amorphous SiO2 with one OH group to six Si (modelled as Si36O75H6), reaction Si-O + HF → Si-F + H-O of one molecule with one Si-O bond, at one 1.61 Å bond picked as typical, with the attacked Si bonded to 4 O, and the leaving O to 2 Si at an angle of 156° to the bond
functional: r2SCAN on r2SCAN+rVV10 geometries
remark: not checked against measurements; the glass is a bond-switching model
energy of the molecule beside the bond before it reacts (relative to the free gas and the empty glass): -0.08 eV

a-InZnO (In:Zn = 1:5), O atom (bonded to 2 In and 2 Zn; 3.77 Å from the defect) at an O vacancy holding two H (charge +2; as one H on metal and a hydroxyl; the missing O was bonded to 1 In and 3 Zn; nearest metals Zn at 1.9 Å, Zn at 2.2 Å, In at 2.3 Å, Zn at 2.8 Å and Zn at 3.1 Å)
functional: r2SCAN
remark: not checked against measurements; a learned potential made the glass; without the cell's charged background, about 0.2 eV higher per unit of positive charge; with the core hole its sign may differ
initial-state O 1s binding-energy shift (relative to its element's mean in the defect-free film): 0.01 eV
initial-state O 1s binding-energy shift (relative to the same atom without the defect): 0.04 eV

intact Zn–O bond close to the interface between amorphous SiO2 and the amorphous InGaZnO4 beneath it (model 2), 0.1 Å into the amorphous SiO2 from interface 1, total charge 0, reaction: Zn-O + H2O → Zn-OH + H-O
functional: r2SCAN+rVV10
remark: one path at one site in one model; the start is hardly a minimum; not checked against measurements
energy of the initial state relative to the neutral site alone and H2O in the gas: 0.19 eV

an adatom of Au on free-standing monolayer 1T-HfSe2
functional: rev-vdW-DF2
remark: not checked against measurements
formation energy when neutral (from fcc Au): 1.88 eV